First-principles data

## LaZnAsSe (R-3m), at 300 K
r2SCAN+rVV10 results
median phonon group velocity (heat-carrying modes, minimum-κ direction): 0.95 km/s
median lifetime of heat-carrying phonons along the direction of lowest thermal conductivity: 96 ps

## 2H-molybdenum diselenide, evaluated at temperature T = 300 K
r2SCAN+rVV10 results
median group velocity of heat-carrying phonons along the direction of highest thermal conductivity: 2.6 km/s
median τph (heat carriers, highest-κ direction): 29 ps

## NbS₂Br₂ (#12), evaluated at temperature T = 600 K
r2SCAN+rVV10 results
median phonon group velocity (heat-carrying modes, minimum-κ direction): 1.3 km/s
median lifetime of heat-carrying phonons along the direction of lowest thermal conductivity: 18 ps

## WMoS₄ (#187), evaluated at temperature T = 300 K
r2SCAN+rVV10 results
median phonon group velocity (heat-carrying modes, minimum-κ direction): 1.5 km/s
median lifetime of heat-carrying phonons along the direction of lowest thermal conductivity: 72 ps

## AlTe (aluminum monotelluride) (#12), evaluated at temperature T = 300 K
r2SCAN+rVV10 results
median phonon group velocity (heat-carrying modes, minimum-κ direction): 0.70 km/s
median lifetime of heat-carrying phonons along the direction of lowest thermal conductivity: 41 ps

## NbO₂I (#62), evaluated at temperature T = 600 K
r2SCAN+rVV10 results
median group velocity of heat-carrying phonons along the direction of highest thermal conductivity: 2.4 km/s
median τph (heat carriers, highest-κ direction): 2.3 ps

## LaGaOSe₂ (#29), evaluated at temperature T = 300 K
DFT (r2SCAN) results
median group velocity of heat-carrying phonons along the direction of highest thermal conductivity: 1.5 km/s
median τph (heat carriers, highest-κ direction): 17 ps

## RbY(SeO₃)₂ (#62), evaluated at temperature T = 300 K
DFT (r2SCAN) results
median phonon group velocity (heat-carrying modes, minimum-κ direction): 1.3 km/s
median lifetime of heat-carrying phonons along the direction of lowest thermal conductivity: 12 ps